Simulation summary

1. CaAg$_{3}$Ga$_{3}$ in P2$_{1}$/m: SevenNet-l3i5 (machine-learned potential) volume 19.5 Å³ per atom